Sn₃Te₄ (space group R3̄m)
functional: rev-vdW-DF2
atomic volume: 32.2 Å³ per atom